Simulation summary

rev-vdW-DF2 run on HgZnTe2 in R3m, +4.5% shear strain between [1-100] and [0001] (remark: doubtful: the gap is so narrow that the bands may be crossed or inverted) finished: computed E_gap = 0.02 eV
HSE06@PBE run on ordered MoS1.75Se0.25 in Pm, ε_biax = -4.5% in the (001) plane, all other strains zero finished: computed direct gap Eg,dir = 1.443 eV